With hybrid DFT (HSE06), we obtain for V_O + H near the interface of a-HfO₂ on a-SiO₂ (2.7 Å into the amorphous HfO2 from interface 1) (remark: one site in one model; includes a wider rearrangement of the stack; a lower structure may be missing; the passivant doesn't stay bonded at the defect; not checked against measurements) a binding energy (positive if bound) relative to a free H atom (charge +2 before and after) of 1.02 eV.
Calculations on Mg on Ga's site with added H near the interface of Si3N4 on the polar faces of GaN (0.9 Å into the GaN from interface 1, the Ga face, (0001), of GaN against Si3N4) with HISS (remark: one site in one model; its depth differs with its charge; not checked against measurements) yield a binding energy (positive if bound) relative to a free H atom (charge 0 before and after) of 4.83 eV, a binding energy (positive if bound) relative to a free H atom (Fermi level at the VBM of GaN) of 4.83 eV, a binding energy (positive if bound) relative to a free H atom (Fermi level at mid-gap of GaN) of 4.19 eV and a binding energy (positive if bound) relative to a free H atom (Fermi level at the CBM of GaN) of 2.16 eV.